First-principles data

With r2SCAN, we obtain for BaNb2O3(PO4)2 [R-3m] a D_calc of 3.96 g cm⁻³, a ΔE vs. competing phases of 4 meV/atom and a cohesive energy per atom of 6.14 eV atom⁻¹.
Calculations on a (010)-oriented orthorhombic BaCaZn surface [Cmcm, no. 63] with r2SCAN yield an E_ad (intact N2, r2SCAN) of -1.73 eV.